First-principles data

Si2ON2 in Cmc21, Er on Si's site, in the growth that favours it most, with chemical potentials relative to the elements of -4.05 eV for Er and -1.6 eV for Si by r²SCAN with HSE06 band edges (remark: not converged with the cell's size; the guest's 4f shell is frozen; not checked against measurements) => defect formation energy ΔHD,q (q = +2, EF = EV) 5.42 eV, defect formation energy ΔHD,q (q = -1, EF = EV) 6.95 eV, defect formation energy with EF halfway between the VBM and CBM 3.64 eV
gas-phase reaction between AlH(CH3)2 and NH2 yielding Al(CH3)2 and NH3 by abstraction by transition-state theory with Eckart tunneling on PW6B95-D3(BJ)//ωB97X-D3(BJ) (remark: in ωB97M-V at 300 °C it's limited by collisions, so only an upper bound; overstated, as the saddle lies below the reactants) => log10 of the high-pressure-limit rate constant (cm³ molecule⁻¹ s⁻¹) at 100 °C -9.2, log10 of the high-pressure-limit rate constant (cm³ molecule⁻¹ s⁻¹) at 200 °C -9.2, log10 of the high-pressure-limit rate constant (cm³ molecule⁻¹ s⁻¹) at 300 °C -9.1, log10 of the high-pressure-limit rate constant (cm³ molecule⁻¹ s⁻¹) at 400 °C -9.1
Si(100)-(2×1), with one H on each dimer atom, etch step (*Si)2(*SiH)SiH + H2O(g) + H2O(g) → (*Si)2(*SiH)Si(OH) + H2(g) + H2O(g) (H2O replacing H, with a second H2O as the proton's relay), 1.18 nm² cell by transition-state theory on ωB97M-V//r²SCAN+rVV10 with a CCSD(T) cluster correction (remark: r2SCAN+rVV10 missed its lab check on barriers) => common logarithm of the elementary-step rate constant in s⁻¹ at 25 °C, referenced to the adsorbed state -15.4, common logarithm of the elementary-step rate constant in s⁻¹ at 250 °C, referenced to the adsorbed state -4.5, common logarithm of the elementary-step rate constant in s⁻¹ at 600 °C, referenced to the adsorbed state 1.2
the aqueous cleavage of the Si-N bond of Si(NHSiH3)(NH2)2-NHSiH3 (a cluster model of silicon nitride) by HF with H3O⁺, 3 further explicit waters, etchant at 1 mol/L, its parts already together, associative path by ωB97M-V/C-PCM//B3LYP-D4 (remark: this method missed its lab check) => ΔG‡ of TS4 measured from the separated reactants at 25 °C (step with 2 H transfers) -54.8 kJ/mol, Gibbs free energy of the fourth intermediate (adduct) relative to the separated reactants at 25 °C -139.5 kJ/mol, relative free energy ΔG of the Si–N bond-breaking transition state TS5 at 25 °C (separated reactants taken as zero) -102.3 kJ/mol, ΔG of the product complex vs. separated reactants (25 °C) -142.6 kJ/mol
amorphous multicomponent oxide with In, Ga and Zn cations in a mole ratio of 4:2:3, O atom (bonded to 2 In and 1 Zn at 1.89 to 2.09 Å), pristine structure from quench run 2 by LAK on r²SCAN geometries (remark: such values missed their lab check; a learned potential made the glass) => ¹⁷O quadrupolar coupling constant C_Q 3.77 MHz
CCCHCC/RhAl(110) with mixed Al/Rh termination by RPBE//rev-vdW-DF2 (remark: the same calculation in rev-vdW-DF2 missed its lab check) => formation energy referenced to gas-phase CH4 and H2 9.72 eV
(3-dimethylaminopropyl)dimethylindium adsorbed on hydroxylated α-Al2O3(0001), with 15.3 bridging OH per nm², coverage 0.73 × 10¹⁴ cm⁻², molecular state by r²SCAN+rVV10 (remark: not checked against measurements) => E_slab+ads − E_slab − E_ads,free -0.83 eV
H at 12.3 atoms per nm² sandwiched between hcp Ru(0001) leads, from bottom to top, no twist between close-packed directions by LAK + Landauer transport (remark: the same calculation in r2SCAN missed its lab check on sharp joins of pure metals; an idealized interface) => area-normalized resistance 0.114 fΩ m², mean reflection coefficient for electrons 16.3 %, Landauer conductance divided by cross-sectional area 1.429 ×10¹⁵ S/m²
α-quartz silica, complex formed by the Si vacancy and a F-on-O substitution (V_Si–F_O), most stable geometry for each charge state by hybrid DFT (HSE06) (remark: depends on the cell's size; not checked against measurements) => pressure coefficient of the (0/-1) charge transition level with respect to the valence band edge -16 meV/GPa, linear pressure coefficient of E_CBM − ε(0/-1) 121 meV/GPa
H_i defect in amorphous Ga-Zn oxide, cation ratio Ga:Zn = 1:2, simulation cell of 156 atoms, sample ID 6, Fermi level at the conduction band bottom, energies vs. ½H2 by hybrid DFT (HSE06) (remark: a learned potential made the glass; not checked against measurements) => E_f at the most stable site (q = +1) -0.55 eV, formation energy at the most stable site in charge state -1 (hydride only at charge -1) -0.18 eV
4H-silicon carbide, Be-on-C substitution (Be_C), 1×10²⁰ cm⁻³ defects of charge -2 on quasi-cubic C sites of the 4H lattice, at 300 K within the RTA, ignoring scattering by free carriers by PBEsol (partly with r²SCAN force constants) + T-matrix and Boltzmann transport (remark: the same calculation in r2SCAN missed its lab check on dopants that give free carriers; the defect's scattering is probably a little low; the change in the bonds probably reaches beyond the atoms calculated) => phonon frequency f_50 at 50% of the accumulated κph 3.7 THz, phonon MFP at 50% thermal conductivity accumulation 980 nm
gas-phase dissociative ionization e⁻ + SiMe3(OPh) → SiMe2(OPh) + CH3⁺ + 2 e⁻ by r²SCAN-D4//ωB97X-D3(BJ) (remark: not checked against measurements) => 0 K thermochemical limit for the reaction 13.81 eV
interface between hcp Os(0001) and hcp Ru(0001), stacking listed from the bottom, up to 0.6% strain, close-packed rows aligned by RPBE (remark: the same calculation in r2SCAN missed its lab check; an idealized interface) => Wa for Ru over Os 5.31 J m-2
(2×2)-O_fcc/Ir(111) at θ_O = 0.25, surface Ir atom (bonded to H and 9 Ir; 1.2 Å below the adsorbate-free surface's top heavy atom) beside reacted pyridine (split into C5H4N (on Ir and O) and H (on Ir)), θ = 0.98 nm⁻² by r²SCAN ΔSCF on r²SCAN+rVV10 geometries (remark: its lab check passed, but had no case like this; other products may be lower) => binding energy of the Ir 4f7/2 photoemission line (zero at the Fermi level, calibrated using one measured line) 60.67 eV, Ir 4f7/2 core-level shift with respect to the substrate line -0.14 eV, Ir 4f7/2 initial-state shift vs. the substrate line -0.31 eV, Ir 4f7/2 final-state shift vs. the substrate line 0.17 eV
MgO (magnesium oxide) in No. 225, Pt-on-Mg substitution (Pt_Mg), +2 charge state, 1 × 10²⁰ defects per cm³, at 300 K within the relaxation time approximation, excluding scattering by free carriers by PBEsol (partly with r²SCAN force constants) + T-matrix and Boltzmann transport (remark: the same calculation in r2SCAN missed its lab check on dopants that give free carriers; the defect's scattering is probably a little low) => phonon frequency f_50 at 50% of the accumulated κph 7.0 THz, phonon MFP at 50% thermal conductivity accumulation 19 nm
solid Ti(C6H6NO)2(OiPr)2 (C6H6NO has SMILES [O-]Cc1ccccn1), molecular crystal, space group P21/c, Z = 4 in the primitive cell by PBE0-D4//rev-vdW-DF2 (remark: the same calculation in rev-vdW-DF2 missed its lab check on differences between like compounds) => static sublimation energy without vibrational contributions 145.1 kJ/mol, heat of sublimation at 298 K (approximated as static energy − 2RT) 140.1 kJ/mol, D4 London dispersion contribution to the sublimation energy (no vibrations) 129.7 kJ/mol